1. silicon carbide in No. 186, B_Si at the C-core 90° Shockley partial in the basal plane, 4H polytype, Burgers vector 1/3⟨1-100⟩, line along ⟨11-20⟩, glide plane (0001), core structure: glide set, with the double-period reconstruction, one defect per 12.3 Å of line: r2SCAN meta-GGA (remark: this method missed its lab check in Si) binding energy to the dislocation (positive if they attract, charge -1) 0.46 eV, binding energy to the dislocation (positive if they attract, charge 0) 1.28 eV
2. silicon in No. 227, N_i at the 90° Shockley partial, Burgers vector 1/6⟨112⟩, line along ⟨110⟩, glide plane (111), core structure: glide set, with the double-period reconstruction, one defect per 15.4 Å of line: dielectric-dependent r2SCAN hybrid on r2SCAN geometries (remark: the same calculation in r2SCAN missed its lab check) binding energy to the dislocation (positive if they attract, charge 0) 1.76 eV
3. germanium in No. 227, Sn dopant at an Ge lattice site, 1/2⟨110⟩{001} Lomer edge dislocation,, Burgers vector 1/2⟨110⟩, line along ⟨110⟩, glide plane (001), core structure: 5/7 ring, one defect per 16.1 Å of line: HSE06 on r2SCAN geometries (remark: the same calculation in r2SCAN missed its lab check in Si; an electronic state is unsure; the crystal between the cell's cores is strongly sheared) binding energy to the dislocation (positive if they attract, Fermi level 0.05 eV above the valence band) 0.67 eV, binding energy to the dislocation (positive if they attract, Fermi level 0.14 eV above the valence band) 0.67 eV
4. gallium(III) arsenide in No. 216, substitutional Mg on the Ga site at the Ga-core 30° Shockley partial, Burgers vector 1/6⟨112⟩, line along ⟨110⟩, glide plane (111), core structure: glide set, with its core atoms paired along the line, one defect per 16.0 Å of line: HSE06 on r2SCAN geometries (remark: the same calculation in r2SCAN missed its lab check in Si; includes the potential of a charged line, which depends on the cell) binding energy to the dislocation (positive if they attract, charge -1) 0.22 eV
5. gallium(III) nitride in No. 186, Ga vacancy at the threading edge (a-type) dislocation, Burgers vector 1/3⟨11-20⟩, line along [0001], glide plane (1-100), core structure: 5/7 ring, one defect per 10.4 Å of line: HSE06 on r2SCAN geometries (remark: the same calculation in r2SCAN missed its lab check in Si) binding energy to the dislocation (positive if they attract, Fermi level 1.6 eV above the valence band) 5.78 eV, binding energy to the dislocation (positive if they attract, Fermi level 2.8 eV above the valence band) 3.32 eV
6. molybdenum in No. 229, Mo monovacancy at a 1/2⟨111⟩ dislocation of screw character, 1/2⟨111⟩ dislocation, line along ⟨111⟩, one defect every 8.1 Å along the dislocation: RPBE on PBEsol geometries (remark: the same calculation in r2SCAN missed its lab check in other metals) binding energy to the dislocation (positive if they attract) 0.88 eV
7. rhodium metal in No. 225, Zn_Rh at the 60° 1/2⟨110⟩ dislocation, 1/2⟨110⟩(111) slip system, dislocation line along ⟨110⟩, one defect every 8.0 Å along the dislocation: r2SCAN on PBEsol geometries (remark: this method missed its lab check in other metals) binding energy to the dislocation (positive if they attract) 0.28 eV
8. Ir in Fm-3m, Y on Ir's site at the 1/2⟨110⟩ 60° dislocation, Burgers vector 1/2⟨110⟩, line along ⟨110⟩, glide plane (111), one defect per 8.1 Å of line: r2SCAN on PBEsol geometries (remark: this method missed its lab check in other metals) binding energy to the dislocation (positive if they attract) 1.99 eV